At the ωB97M-V//ωB97X-D3(BJ) level, gaseous NbCl5(PH3) (name: pentachloro(phosphine)niobium) shows a Nb 4d contribution to the orbital occupied by the extra electron at the optimized anion geometry of 67 %, a Cl 3p contribution to the orbital occupied by the extra electron at the optimized anion geometry of 27 %, an added-electron orbital character not attributable to occupied free-atom shells (geometry-optimized anion) of 6 % and a root-mean-square orbital radius r$_{rms}$ of the excess electron (relaxed anion) of 1.7 Å. According to ωB97M-V//ωB97X-D3(BJ), gaseous NbF5(PH3) (name: pentafluoro(phosphine)niobium) has a Nb 4d contribution to the orbital occupied by the extra electron at the optimized anion geometry of 68 %, a F 2p contribution to the orbital occupied by the extra electron at the optimized anion geometry of 20 %, an added-electron orbital character not attributable to occupied free-atom shells (geometry-optimized anion) of 9 % and a root-mean-square orbital radius r$_{rms}$ of the excess electron (relaxed anion) of 1.4 Å.